Computed values

DFT-r2SCAN predicts that an O atom (bonded to 2 In and 1 Ga at 1.80 to 2.17 Å) in non-crystalline In-Ga oxide of metal composition In:Ga = 1:1 (quenched structure 5, no defects) (remark: such values missed their lab check; a learned potential made the glass) has a ¹⁷O NMR quadrupolar coupling parameter C_Q of 4.32 MHz and a quadrupolar asymmetry parameter ηQ of 0.64. DFT-r2SCAN predicts that an O atom (bonded to 3 Ga at 1.82 to 1.94 Å) in amorphous In-Ga-Zn oxide (In:Ga:Zn = 1:4:1) (defect-free, quenched sample 5) (remark: such values missed their lab check; a learned potential made the glass) has a ¹⁷O NMR quadrupolar coupling parameter C_Q of 6.71 MHz and a quadrupolar asymmetry parameter ηQ of 0.16. HSE06 on r²SCAN geometries gives an O atom (bonded to 4 Zn at 1.95 to 2.01 Å) in non-crystalline Ga-Zn oxide of metal composition Ga:Zn = 1:2 (quenched structure 5, no defects) (remark: such values missed their lab check; a learned potential made the glass) a ¹⁷O NMR quadrupolar coupling parameter C_Q of 1.99 MHz. LAK on r²SCAN geometries gives an O atom (bonded to 4 Zn; 2.71 Å from the defect) at an O vacancy with one H 2.1 Å away (charge -1; as H on metal; the missing O was bonded to 1 Ga and 2 Zn; the metals nearest to the vacant site are Ga at 1.4 Å, Zn at 1.7 Å, Zn at 1.7 Å, Zn at 2.9 Å and Ga at 3.2 Å) in non-crystalline Ga-Zn oxide of metal composition Ga:Zn = 1:5 (remark: such values missed their lab check; a learned potential made the glass; metals trap two of the electrons, and in HSE06 such forms are almost never as stable as charge +1) a ¹⁷O NMR quadrupolar coupling parameter C_Q of 1.36 MHz. DFT-r2SCAN predicts that an O atom (bonded to 4 In; 3.69 Å from the defect) at an O vacancy holding two H (charge 0; as two H on metals; the missing O was bonded to 1 In and 2 Zn; nearest metals Zn at 2.0 Å, In at 2.1 Å, Zn at 2.3 Å, In at 3.4 Å and In at 3.4 Å) in non-crystalline In-Zn oxide of metal composition In:Zn = 2:1 (remark: such values missed their lab check; a learned potential made the glass) has a ¹⁷O NMR quadrupolar coupling parameter C_Q of 2.68 MHz and a quadrupolar asymmetry parameter ηQ of 0.55. DFT-r2SCAN gives an O atom (bonded to 3 In and 1 Zn; 2.59 Å from the defect) at interstitial H (charge -1; as H on metal; nearest metals In at 1.9 Å, In at 2.5 Å, In at 2.5 Å, Zn at 2.5 Å and Ga at 2.7 Å) in a-In–Ga–Zn–O with cation ratio In:Ga:Zn = 2:1:3 (remark: such values missed their lab check; a learned potential made the glass; usually not the lowest form at this charge) a ¹⁷O NMR quadrupolar coupling parameter C_Q of 1.38 MHz and a quadrupolar asymmetry parameter ηQ of 0.75. HSE06 on r²SCAN geometries gives an O atom (bonded to 2 In, 1 Ga and 1 Zn; 3.41 Å from the defect) at interstitial H (charge -1; as a hydroxyl; nearest metals Zn at 2.4 Å, Zn at 2.5 Å, Zn at 2.6 Å, Zn at 2.7 Å and In at 2.8 Å) in a-In–Ga–Zn–O with cation ratio In:Ga:Zn = 1:1:2 (remark: such values missed their lab check; a learned potential made the glass; it may ionize in a larger cell; metals trap two of the electrons, and in HSE06 such forms are almost never as stable as charge +1) a ¹⁷O NMR quadrupolar coupling parameter C_Q of 3.72 MHz. DFT-r2SCAN gives an O atom (bonded to 1 In and 2 Ga at 1.86 to 2.11 Å) (the lower in coupling of 2 such) in amorphous In-Ga oxide (In:Ga = 1:5) (defect-free, quenched sample 4) (remark: such values missed their lab check; a learned potential made the glass) a ¹⁷O NMR quadrupolar coupling parameter C_Q of 4.06 MHz and a quadrupolar asymmetry parameter ηQ of 0.52. LAK on r²SCAN geometries gives an O atom (neighbours Ga at 1.93 Å (which has 5 O), Zn at 1.98 Å (4 O), In at 2.14 Å (6 O); 3.54 Å from the defect) at an O vacancy with one H 2.0 Å away (charge -1; as H on metal; the missing O was bonded to 1 In and 2 Ga; the metals nearest to the vacant site are In at 1.5 Å, Ga at 2.0 Å, Ga at 2.6 Å, Zn at 3.3 Å and Ga at 3.4 Å) in amorphous In-Ga-Zn oxide (In:Ga:Zn = 2:3:1) (remark: such values missed their lab check; a learned potential made the glass; it may ionize in a larger cell; metals trap two of the electrons, and in HSE06 such forms are almost never as stable as charge +1) a ¹⁷O NMR quadrupolar coupling parameter C_Q of -3.15 MHz and a quadrupolar asymmetry parameter ηQ of 0.40. DFT-r2SCAN predicts that an O atom (bonded to 3 In and 1 Ga at 1.90 to 2.32 Å) in non-crystalline In-Ga oxide of metal composition In:Ga = 2:1 (quenched structure 3, no defects) (remark: such values missed their lab check; a learned potential made the glass; the sign means little, as η is near 1) has a ¹⁷O NMR quadrupolar coupling parameter C_Q of -1.91 MHz and a quadrupolar asymmetry parameter ηQ of 0.94. LAK on r²SCAN geometries gives an O atom (bonded to 4 Zn; 3.40 Å from the defect) at interstitial H (charge -1; as a hydroxyl; nearest metals In at 2.5 Å, Zn at 2.5 Å, Zn at 2.6 Å, Zn at 2.6 Å and Zn at 2.7 Å) in amorphous In-Zn oxide (In:Zn = 1:3) (remark: such values missed their lab check; a learned potential made the glass; it may ionize in a larger cell; metals trap two of the electrons, and in HSE06 such forms are almost never as stable as charge +1; includes a lasting rearrangement of the glass) a ¹⁷O NMR quadrupolar coupling parameter C_Q of 1.41 MHz. DFT-r2SCAN gives an O atom (bonded to 2 In and 1 Zn at 1.94 to 2.19 Å) in a-In–Ga–Zn–O with cation ratio In:Ga:Zn = 5:1:6 (quenched structure 5, no defects) (remark: such values missed their lab check; a learned potential made the glass) a ¹⁷O NMR quadrupolar coupling parameter C_Q of 4.22 MHz and a quadrupolar asymmetry parameter ηQ of 0.54. DFT-r2SCAN predicts that an O atom (bonded to 1 Ga and 2 Zn; to 1 Ga and 3 Zn without the defect; 3.89 Å from the defect) at interstitial H (charge +1; as a hydroxyl; nearest metals Zn at 2.4 Å, Zn at 2.4 Å, Zn at 2.4 Å, Zn at 2.7 Å and Ga at 2.7 Å) in non-crystalline Ga-Zn oxide of metal composition Ga:Zn = 1:1 (remark: such values missed their lab check; a learned potential made the glass) has a ¹⁷O NMR quadrupolar coupling parameter C_Q of -3.95 MHz and a quadrupolar asymmetry parameter ηQ of 0.85. LAK on r²SCAN geometries gives an O atom (bonded to 4 In; 3.55 Å from the defect) (the lower in coupling of 2 such) at interstitial H (charge -1; as H on metal; nearest metals In at 1.8 Å, Zn at 1.9 Å, In at 2.8 Å, Zn at 2.9 Å and In at 2.9 Å) in non-crystalline In-Zn oxide of metal composition In:Zn = 5:1 (remark: such values missed their lab check; a learned potential made the glass; usually not the lowest form at this charge) a ¹⁷O NMR quadrupolar coupling parameter C_Q of 0.95 MHz. HSE06 on r²SCAN geometries predicts that an O atom (bonded to 2 In and 1 Ga; 3.94 Å from the defect) at interstitial H (charge +1; as a hydroxyl; nearest metals Ga at 2.4 Å, In at 2.6 Å, In at 2.7 Å, In at 2.9 Å and In at 3.1 Å) in amorphous In-Ga oxide (In:Ga = 3:1) (remark: such values missed their lab check; a learned potential made the glass) has a ¹⁷O NMR quadrupolar coupling parameter C_Q of 4.14 MHz. DFT-r2SCAN gives an O atom (bonded to 3 In and 1 Zn; 3.16 Å from the defect) at interstitial H (charge -1; as H on metal; nearest metals In at 1.8 Å, Zn at 2.1 Å, Ga at 2.7 Å, Zn at 3.1 Å and Ga at 3.5 Å) in a-In–Ga–Zn–O with cation ratio In:Ga:Zn = 3:2:1 (remark: such values missed their lab check; a learned potential made the glass; usually not the lowest form at this charge) a ¹⁷O NMR quadrupolar coupling parameter C_Q of 2.31 MHz and a quadrupolar asymmetry parameter ηQ of 0.67. LAK on r²SCAN geometries gives an O atom (of a hydroxyl; neighbours Ga at 1.86 Å (which has 4 O), Ga at 1.89 Å (4 O); H at 1.001 Å; 1.0 Å from the defect) at an O vacancy holding two H (charge +2; as one H on metal and a hydroxyl; the missing O was bonded to 3 Ga; nearest metals Ga at 1.6 Å, Ga at 2.6 Å, Ga at 3.0 Å, Ga at 3.3 Å and Ga at 3.3 Å) in non-crystalline Ga-Zn oxide of metal composition Ga:Zn = 5:1 (remark: such values missed their lab check; a learned potential made the glass) a ¹⁷O NMR quadrupolar coupling parameter C_Q of 5.13 MHz and a quadrupolar asymmetry parameter ηQ of 0.66. HSE06 on r²SCAN geometries gives an O atom (bonded to 2 In and 1 Zn; 2.71 Å from the defect) at an O vacancy holding one H (charge -1; as H on metal; the missing O was bonded to 3 In and 1 Zn; nearest metals In at 2.1 Å, In at 2.1 Å, Zn at 2.2 Å, In at 2.6 Å and Zn at 3.7 Å) in a-In–Ga–Zn–O with cation ratio In:Ga:Zn = 10:1:1 (remark: such values missed their lab check; a learned potential made the glass; it may ionize in a larger cell; metals trap two of the electrons, and in HSE06 such forms are almost never as stable as charge +1) a ¹⁷O NMR quadrupolar coupling parameter C_Q of 4.37 MHz. HSE06 on r²SCAN geometries predicts that an O atom (bonded to 1 In and 3 Ga at 1.95 to 2.24 Å) in non-crystalline In-Ga oxide of metal composition In:Ga = 1:2 (quenched structure 6, no defects) (remark: such values missed their lab check; a learned potential made the glass) has a ¹⁷O NMR quadrupolar coupling parameter C_Q of -2.48 MHz. DFT-r2SCAN predicts that an O atom (bonded to 2 Ga and 1 Zn; 2.67 Å from the defect) at an O vacancy (charge +2; the missing O was bonded to 2 Ga and 1 Zn; nearest metals Ga at 2.5 Å, Zn at 2.7 Å, Ga at 2.7 Å, Ga at 2.9 Å and Ga at 3.1 Å) in a-In–Ga–Zn–O with cation ratio In:Ga:Zn = 1:2:1 (remark: such values missed their lab check; a learned potential made the glass) has a ¹⁷O NMR quadrupolar coupling parameter C_Q of 5.80 MHz and a quadrupolar asymmetry parameter ηQ of 0.30. LAK on r²SCAN geometries predicts that an O atom (bonded to 1 In and 3 Zn; 3.84 Å from the defect) at interstitial H (charge -1; as a hydroxyl; nearest metals Zn at 2.4 Å, In at 2.5 Å, Zn at 2.6 Å, In at 2.7 Å and Zn at 2.7 Å) in non-crystalline In-Zn oxide of metal composition In:Zn = 1:2 (remark: such values missed their lab check; a learned potential made the glass; it may ionize in a larger cell; metals trap two of the electrons, and in HSE06 such forms are almost never as stable as charge +1) has a ¹⁷O NMR quadrupolar coupling parameter C_Q of -1.28 MHz. HSE06 on r²SCAN geometries predicts that an O atom (bonded to 1 In and 3 Zn; 3.88 Å from the defect) at interstitial H (charge -1; as a hydroxyl; nearest metals In at 2.3 Å, Zn at 2.5 Å, In at 2.5 Å, In at 2.7 Å and Zn at 3.0 Å) in a-In–Ga–Zn–O with cation ratio In:Ga:Zn = 5:1:3 (remark: such values missed their lab check; a learned potential made the glass; metals trap two of the electrons, and in HSE06 such forms are almost never as stable as charge +1; includes a lasting rearrangement of the glass) has a ¹⁷O NMR quadrupolar coupling parameter C_Q of 3.72 MHz. HSE06 on r²SCAN geometries predicts that an O atom (bonded to 2 Ga and 1 Zn; 3.96 Å from the defect) at interstitial H (charge +1; as a hydroxyl; nearest metals Ga at 2.3 Å, Zn at 2.5 Å, Zn at 2.5 Å, Ga at 2.9 Å and Ga at 3.1 Å) in non-crystalline Ga-Zn oxide of metal composition Ga:Zn = 2:1 (remark: such values missed their lab check; a learned potential made the glass) has a ¹⁷O NMR quadrupolar coupling parameter C_Q of 6.23 MHz. HSE06 on r²SCAN geometries predicts that an O atom (bonded to 2 In and 1 Zn at 1.94 to 2.23 Å) in non-crystalline In-Zn oxide of metal composition In:Zn = 1:1 (quenched structure 7, no defects) (remark: such values missed their lab check; a learned potential made the glass) has a ¹⁷O NMR quadrupolar coupling parameter C_Q of -5.56 MHz. LAK on r²SCAN geometries predicts that an O atom (bonded to 2 In, 1 Ga and 1 Zn; 3.57 Å from the defect) at an O vacancy with one H 2.9 Å away (charge -1; as H on metal; the missing O was bonded to 3 In; the metals nearest to the vacant site are In at 1.9 Å, In at 1.9 Å, In at 2.0 Å, Zn at 2.9 Å and Ga at 3.5 Å) in InGaZnO4 quenched into the amorphous state at 3 K ps⁻¹ (remark: such values missed their lab check; a learned potential made the glass; metals trap two of the electrons, and in HSE06 such forms are almost never as stable as charge +1; includes a lasting rearrangement of the glass) has a ¹⁷O NMR quadrupolar coupling parameter C_Q of -2.47 MHz. LAK on r²SCAN geometries predicts that an O atom (bonded to 3 Ga; 3.54 Å from the defect) at an O vacancy (charge 0; the missing O was bonded to 3 Ga; nearest metals Ga at 1.6 Å, Ga at 1.7 Å, Ga at 1.8 Å, Ga at 3.2 Å and Ga at 3.4 Å) in glassy Ga2O3 (remark: such values missed their lab check; a learned potential made the glass) has a ¹⁷O NMR quadrupolar coupling parameter C_Q of 5.47 MHz. LAK on r²SCAN geometries gives an O atom (bonded to 1 In and 3 Zn; 3.15 Å from the defect) at interstitial H (charge -1; as H on metal; nearest metals Zn at 1.6 Å, Zn at 1.8 Å, Zn at 2.2 Å, Zn at 3.3 Å and Zn at 3.3 Å) in non-crystalline In-Zn oxide of metal composition In:Zn = 1:5 (remark: such values missed their lab check; a learned potential made the glass; usually not the lowest form at this charge; includes a lasting rearrangement of the glass) a ¹⁷O NMR quadrupolar coupling parameter C_Q of -1.99 MHz. LAK on r²SCAN geometries gives an O atom (bonded to 2 Ga and 1 Zn; 2.98 Å from the defect) at an O vacancy holding one H (charge -1; as H on metal; the missing O was bonded to 1 Ga and 3 Zn; nearest metals Zn at 1.5 Å, Ga at 1.7 Å, Zn at 2.0 Å, Zn at 2.3 Å and Ga at 3.5 Å) in a-In–Ga–Zn–O with cation ratio In:Ga:Zn = 1:3:6 (remark: such values missed their lab check; a learned potential made the glass; metals trap two of the electrons, and in HSE06 such forms are almost never as stable as charge +1; the sign means little, as η is near 1) a ¹⁷O NMR quadrupolar coupling parameter C_Q of 4.11 MHz. HSE06 on r²SCAN geometries gives an O atom (bonded to 2 In and 1 Ga; 3.48 Å from the defect) at interstitial H (charge -1; as a hydroxyl; nearest metals Zn at 2.3 Å, Zn at 2.4 Å, In at 2.4 Å, Zn at 2.5 Å and Ga at 3.3 Å) in a-In–Ga–Zn–O with cation ratio In:Ga:Zn = 2:1:2 (remark: such values missed their lab check; a learned potential made the glass; it may ionize in a larger cell; metals trap two of the electrons, and in HSE06 such forms are almost never as stable as charge +1) a ¹⁷O NMR quadrupolar coupling parameter C_Q of 5.53 MHz.